An O atom (neighbours Ga at 1.82 Å (which has 4 O), Ga at 1.87 Å (5 O), Ga at 1.94 Å (5 O); 3.14 Å from the defect) at an O vacancy (charge +2; the missing O was bonded to 3 Ga; nearest metals Ga at 1.8 Å, Ga at 2.2 Å, Ga at 2.4 Å, Ga at 2.4 Å and Ga at 3.2 Å) in amorphous Ga2O3 (1 eV broadening, energy scale calibrated to ZnO's measured peak) was studied in LAK with a full core hole on r2SCAN geometries (remark: such values missed their lab check; a learned potential made the glass; includes a lasting rearrangement of the glass), where its O K-edge absorption threshold (taken at a cross-section of 0.25 Mb) equals 532.74 eV, its intensity-weighted mean energy of the O K-edge absorption (528–548 eV) equals 539.07 eV, its energy position of peak 1 of 2 in the O K-edge X-ray absorption near-edge structure equals 535.0 eV and its photon energy of O K-edge absorption peak 2 of 2 equals 543.3 eV. Within DFT (PBEsol), wurtzite AlN with Sr on 4.17% of the cation sites and Hf on 4.17% of the cation sites (stress-free, one quasi-random Al44Sr2Hf2N48 cell) is found to have a static relative permittivity εr normal to c at constant strain of 8.93 and a static dielectric constant along c at fixed strain of 11.51. the 180° domain wall on (010) in polar orthorhombic (Pca21) ZrO₂ (with the tetragonal pattern reversed and the polar layers in register, which is locally Pbca, strained across the polar axis by -3% along a and 0% along b) was studied in r2SCAN+rVV10 (remark: not checked against measurements), where its calculated VBM–CBM gap (of a single domain, on the supercell's k-mesh) equals 4.43 eV, its calculated VBM–CBM gap (with the walls, on the supercell's k-mesh) equals 4.34 eV, its upward shift of the valence band top from its single-domain position equals -0.01 eV and its conduction band edge relative to a single domain's equals -0.10 eV. polar orthorhombic HfO₂ (space group 29) with cation-site Ba at 3.12% and compensating O vacancies on 1.56% of the O sublattice ((001) film at 0% biaxial strain, one quasi-random Hf31BaO63 cell, uniform polarization reversal through the tetragonal structure) was studied in DFT-LDA (remark: not checked against measurements; the tetragonal structure is distorted), where its activation barrier for ferroelectric switching equals 72.8 meV per formula unit, its ΔE(reversed − initial), same dopant site occupancy equals 49.8 meV per formula unit and its ½ΔP on switching, c-axis component equals 50.6 μC/cm². The ligand transfer F* + HCl → Cl* + HF, which hands Cl to a top Zn atom (originally bonded to 4 F and 1 O) on surface-fluorinated wurtzite ZnO(10-10), θ(F) = 11.9 nm⁻² (1.34 nm² cell) was studied in r2SCAN+rVV10 (remark: not checked against measurements; includes a rearrangement after desorption; the surface is metastable, as it has a lower form), where its energy of the desorbed gaseous product relative to its adsorbed state equals 0.05 eV. Within DD-r2SCAN, the F–As complex (Fᵢ–As_Si) in diamond cubic Si (#227) (in its lowest form at each charge) (remark: the pair may not be bound) is found to have a (2+/0) transition level above the valence band of 0.21 eV, a ∂(ε(+2/0) − E_VBM)/∂P of -18 meV/GPa and a pressure coefficient of EC − ε(+2/0) of 1 meV/GPa. Within ωB97M-V//r2SCAN+rVV10, the reaction acetone → C3H6O(CH3)* (in which the surface's Si-C bond parts, with what it took from the surface in brackets) on methyl-terminated amorphous SiO₂ with residual OH (2.8 Si-CH₃ and 1.4 OH per nm²), a model of SiOCH (1.45 nm² cell) (remark: not checked against measurements; one patch of a glass that a learned potential made; the slab may have a lower form) is found to have a ΔEr for forming the adsorbed products from the non-interacting reactants of -1.57 eV. An O atom (bonded to 3 In; 3.14 Å from the defect) at interstitial H (charge -1; as a hydroxyl; nearest metals Zn at 2.5 Å, In at 2.6 Å, In at 2.6 Å, In at 3.0 Å and In at 3.3 Å) in amorphous multicomponent oxide with In, Ga and Zn cations in a mole ratio of 10:1:1 was studied in DFT (r2SCAN) (remark: such values missed their lab check; a learned potential made the glass; it may ionize in a larger cell; metals trap two of the electrons, and in HSE06 such forms are almost never as stable as charge +1), where its ¹⁷O quadrupolar coupling constant C_Q equals 3.49 MHz and its EFG asymmetry parameter η equals 0.88. Within DFT (r2SCAN), Si diffusion by exchange with a vacancy in tungsten carbide (W₂C) (#162) (on W's site, paired with a vacancy of W) (remark: not checked against measurements) is found to have a vacancy–solute binding energy, positive for attraction of 1.11 eV. Within DFT (r2SCAN), an H atom (neighbours Ga at 1.53 Å (which has 3 O); nearest O at 2.53 and 2.57 Å) at an O vacancy holding one H (charge -1; as H on metal; the missing O was bonded to 1 In and 2 Ga; nearest metals Ga at 1.6 Å, In at 1.6 Å, Ga at 2.2 Å, In at 3.1 Å and Ga at 3.6 Å) in a-InGaZnO₄ (cooling rate 3 K/ps) (remark: such values missed their lab check, which had only other elements; a learned potential made the glass; metals trap two of the electrons, and in HSE06 such forms are almost never as stable as charge +1) is found to have a ²H quadrupole coupling constant C_Q of 0.089 MHz and an EFG asymmetry parameter η of 0.03. The etch step (*N)2(*NH)Si(SH) + HF(g) → (*N)2(*NH)SiF + H2S(g) (HF replacing SH) on (0001) surface of β-Si₃N₄ terminated by NH₂ (6.0 nm⁻²) and NH (6.0 nm⁻²) (1.50 nm² cell) was studied in r2SCAN+rVV10, where its Si-F distance at the transition state (a bond that the reaction forms) equals 2.28 Å, its S-H distance at the transition state (a bond that the reaction forms) equals 1.36 Å, its fluorine–hydrogen separation in the transition state for the bond that breaks equals 1.97 Å and its silicon–sulfur separation in the transition state for the bond that breaks equals 2.35 Å. an adlayer of atomic Cl on Al-terminated Al3Ti(110) (1.4 nm² cell) was studied in rev-vdW-DF2 (remark: not checked against measurements; lies above a mixture of thinner and denser layers in rev-vdW-DF2), where its mean formation energy per adsorbate at 5.7 per nm², against Cl₂(g) equals -2.21 eV. Within ωB97M-V/C-PCM//B3LYP-D4, the Si(OH)F₂-NHSiH₃ + HF reaction in water (Si–N bond breaking, silicon nitride cluster model) (3 further explicit waters, etchant at 1 mol/L, associative path) (remark: this method missed its lab check) is found to have a ΔG(separated reactants → reactant complex) at 25 °C of 23.7 kJ/mol, a ΔG‡(TS1) relative to separated reactants (Si–F formation + 2 H transfers, 25 °C) of 41.5 kJ/mol, a G(first intermediate, adduct) − G(separated reactants) at 25 °C of 19.0 kJ/mol, a Gibbs energy ΔG of transition state 2 (transfer of hydrogen) relative to the infinitely separated reactants at 25 °C of 22.3 kJ/mol, a Gibbs free energy of the second intermediate (adduct) relative to the separated reactants at 25 °C of -16.3 kJ/mol and a ΔG(separated reactants → product complex) at 25 °C of -43.2 kJ/mol. Within HSE06 (relaxed in HSE06), an O vacancy in amorphous In-Ga oxide (In:Ga = 2:1) (Fermi level at the conduction band minimum, against ½O2) (remark: a learned potential made the glass; not checked against measurements) is found to have a standard deviation over samples of the formation energy at the most stable site, charge +2 of 0.23 eV and a standard deviation over samples of the formation energy at the most stable site, charge 0 of 0.27 eV. Within transition-state theory on r2SCAN+rVV10, (2,4-dimethylpentadienyl)(ethylcyclopentadienyl)ruthenium adsorbed on a full inhibitor layer of aniline (bound by aniline → C6H6N* + ½ H2; 1.9 per nm²) on bare Ru(0001) (1.57 nm² cell, gas at 10 Pa) (remark: not checked against measurements; with estimated vibrations) is found to have a log10 of the equilibrium site occupancy (fraction of sites) by the intact molecule at 250 °C, neglecting reactions of -5.4. a Rh self-adatom on Rh(111) with 25 at.% Co in the outermost layer was studied in transition-state theory on r2SCAN+rVV10 with PBEsol's prefactor (remark: not checked against measurements; the added element's arrangement is assumed), where its single-path hopping rate in the most favorable direction at 25 °C equals 23000 s⁻¹, its single-path hopping rate in the most favorable direction at 100 °C equals 940000 s⁻¹, its single-path hopping rate in the most favorable direction at 250 °C equals 6.3e+07 s⁻¹ and its single-path hopping rate in the most favorable direction at 400 °C equals 6.6e+08 s⁻¹. Within ωB97M-V/SMD//B3LYP-D4 with no outer waters, the aqueous [MoO₂(C₂HO₄)₂(H₂O)₂] complex (distorted octahedral, singlet, ligand bound by 2 carboxyl O, protonated at carboxyl O ×2; ligand, in any protonation state: oxalate) is found to have a smallest Mo–O_carboxyl WBI of 0.49, a highest Mo–O(carboxyl) Wiberg bond order of 0.53, a lowest Wiberg bond index (WBI) among the molybdenum–oxo bonds of 1.84, a highest Wiberg bond index between molybdenum and an oxo oxygen of 1.86, a minimum molybdenum–water Wiberg bond index of 0.19 and a max. WBI(Mo–OH2) of 0.24. Within hybrid DFT (HSE06), ullmannite-type NiSbSe (r2SCAN structure) is found to have a ρ₀λ figure of merit in the constant-mean-free-path approximation of 24.2 ×10⁻¹⁶ Ω m². the aqueous cleavage of the Ti-O bond of Ti(OH)3-OTi(OH)3 (a cluster model of TiO2) by two HF (3 further explicit waters, etchant at 1 mol/L, its parts already together, a path on which the metal first binds the new group) was studied in r2SCAN-D4/SMD//B3LYP-D4 (remark: this method missed its lab check; includes the metal's uptake of water; the metal may hold too few waters; forms with a further bridge, which can be much lower, were left out), where its ΔG(separated reactants → reactant complex) at 25 °C equals -6.6 kJ/mol, its Gibbs energy of activation Δ‡G for TS1 measured from the isolated reactants (formation of the Ti-F bond, 25 °C) equals 13.8 kJ/mol, its ΔG of the first intermediate (bond unbroken, new non-aqua ligand on the metal) vs. separated reactants at 25 °C equals 3.0 kJ/mol, its Gibbs energy ΔG at 25 °C of transition state 2 (2 hydrogen transfers) referenced to infinitely separated reactants equals 2.9 kJ/mol, its Gibbs energy of the 2nd intermediate with respect to the infinitely separated reactants at 25 °C (bond retained, new group other than water coordinated to the metal) equals -36.7 kJ/mol and its free energy of TS3 with respect to the isolated reactants at 25 °C for Ti–F bond formation with 2 hydrogen transfers equals -11.0 kJ/mol. the second transition state in the aqueous cleavage of the Si-Si bond of Si(SiH3)2F-SiH3 (a cluster model of silicon) by HF2⁻ (3 further explicit waters, etchant at 1 mol/L, associative path; at this point: Si-F forms, Si-Si breaks and 2 H transfers) was studied in B3LYP-D4/C-PCM, where its Si–Si distance to the leaving group equals 3.591 Å, its modulus of the imaginary frequency ωi equals 76 cm-1, its incipient Si–F bond length equals 2.823 Å and its angle between the forming bond and the leaving-group bond equals 90 degrees. a homoepitaxial Ti adatom on Ti(0001) was studied in transition-state theory on r2SCAN+rVV10 with PBEsol's prefactor (remark: this method missed its lab check on barriers), where its single-path hopping rate in the most favorable direction at 25 °C equals 4.5e+07 s⁻¹, its single-path hopping rate in the most favorable direction at 100 °C equals 3.5e+08 s⁻¹, its single-path hopping rate in the most favorable direction at 250 °C equals 3.6e+09 s⁻¹ and its single-path hopping rate in the most favorable direction at 400 °C equals 1.3e+10 s⁻¹. the Ia-3 phase of In₂O₃ in which hydrogen substitutes for 4.17% of the oxygen atoms (1.9×10²¹ dopants per cm³) (periodic array of neutral dopants, at the undoped r2SCAN lattice, no spin-orbit coupling) was studied in HSE06 on r2SCAN geometries (remark: not checked against measurements), where its doping-induced shift of the lowest VBM-derived level equals -0.150 eV, its spectral weight w of the lowest-lying state split from the VB edge equals 9 %, its doping shift ΔEv of the second-lowest-energy component of the split VB edge equals -0.087 eV, its spectral weight carried by the second-lowest component of the split valence band maximum equals 28 %, its shift on doping of the third-lowest level into which the valence band edge splits equals -0.008 eV and its spectral weight of the third-lowest level into which the valence band edge splits equals 57 %. Within ωB97X-D3(BJ), gaseous RhCp(PMe3) (name: (cyclopentadienyl)(trimethylphosphine)rhodium) (remark: a ground state's spin is unsure) is found to have a net atomic charge of rhodium in the Hirshfeld scheme of 0.09 e, a net Hirshfeld charge on the C₅H₅ ligand of -0.24 e, a Hirshfeld charge on the trimethylphosphine ligand of 0.15 e, a Hirshfeld ρs(Rh) of 1.54, a Hirshfeld spin density on the cyclopentadienyl ligand of 0.35 and a PMe3 Hirshfeld spin population of 0.11. the unimolecular decomposition of HfF₂Cl(g) to HfFCl(g) and F(g) was studied in ωB97M-V//ωB97X-D3(BJ) (remark: not checked against measurements), where its bond strength (BDE, 0 K) equals 6.68 eV. Within HSE06 on r2SCAN geometries, an O atom (bonded to 2 In and 1 Zn; 2.85 Å from the defect) at an O vacancy holding one H (charge +1; as H on metal; the missing O was bonded to 3 In and 1 Zn; nearest metals Zn at 1.8 Å, In at 2.2 Å, In at 2.4 Å, In at 2.6 Å and In at 3.2 Å) in amorphous In-Ga-Zn oxide (In:Ga:Zn = 2:1:2) (remark: such values missed their lab check; a learned potential made the glass) is found to have a ¹⁷O quadrupolar coupling constant C_Q of -3.23 MHz. Sb incorporated on the Ti sublattice (Sb_Ti) in titanium silicide (TiSi₂) (#70) (with a the shortest axis and c the longest) was studied in PBEsol + defect scattering theory (remark: not checked against measurements), where its direction-averaged residual resistivity per atomic percent in the dilute limit equals 36.2 μΩ cm per at.%. The reaction O-H* + MoCl5 → O-MoCl4* + HCl at a full inhibitor layer of (dimethylamino)trimethylsilane (bound by SiMe3(NMe2) + H* → SiC3H9* + C2H7N; 2.8 per nm²) on Cu2O(100) with 5.6 bridging OH per nm² (a model of copper's native oxide) (1.43 nm² cell, gas at 10 Pa) was studied in transition-state theory on r2SCAN+rVV10 (remark: not checked against measurements; an unconfirmed saddle; with estimated vibrations), where its log10 γ (γ = reaction probability per collision) at 400 °C equals -11.6. Within DD-r2SCAN, Ag incorporated on the Hf sublattice (Ag_Hf) in monoclinic HfO₂ (net spin 1 μB at charge +2 and 0 μB at charge +1, in a metastable form at charge +1) (remark: the host itself traps this carrier about as well) is found to have a (2+/1+) double donor level above the valence band of 0.72 eV and a (2+/1+) double donor level below the conduction band of 5.86 eV. The initial uptake of RuO4 with no inhibitor on bare Ru(0001) vs. hydroxylated m-ZrO₂(-111), σ(μ-OH) = 4.5 nm⁻² (precursor at 10 Pa) was studied in transition-state theory on r2SCAN+rVV10 (no better than guessing on published processes) (remark: this method missed its lab check on sticking probabilities; first steps on ideal surfaces, not a film's selectivity; the limits are for a further step that takes 1 s or no time; this approach missed its lab check on selectivity; uptake on Ru(0001) may be too high), where its lower limit of log_10[R_uptake(Ru(0001))/R_uptake(ZrO₂)] at 150 °C equals 0.0, its lower limit of log_10[R_uptake(Ru(0001))/R_uptake(ZrO₂)] at 250 °C equals 0.3, its lower limit of log_10[R_uptake(Ru(0001))/R_uptake(ZrO₂)] at 350 °C equals 0.7, its maximum log10 ratio of uptake rates, Ru(0001) over ZrO₂, at 150 °C (upper bound) equals 3.3, its maximum log10 ratio of uptake rates, Ru(0001) over ZrO₂, at 250 °C (upper bound) equals 6.0 and its maximum log10 ratio of uptake rates, Ru(0001) over ZrO₂, at 350 °C (upper bound) equals 7.7. N_O in amorphous In-Ga-Zn-O (In:Ga:Zn = 5:1:3) was studied in hybrid DFT (HSE06) (remark: a learned potential made the glass; not checked against measurements, and a related check on crystals missed), where its σ of ε(+1/-1) over sites equals 0.27 eV and its standard deviation of ε(+1/-1) − E_VBM across sites equals 0.24 eV. Randomly placed Si vacancies in RhSi (Pnma) (3.0 per 100 lattice sites, or 6% of the Si sites) was studied in r2SCAN on PBEsol geometries, where its Fermi-level DOS per atom equals 0.35 states/(eV atom). the gas-phase dissociation IrCp(CO)(SMe2) → IrCp(CO) + Me2S was studied in PBE0-D3(BJ)//ωB97X-D3(BJ) (remark: not checked against measurements; a ground state's spin is unsure), where its bond strength (BDE, 0 K) equals 2.21 eV.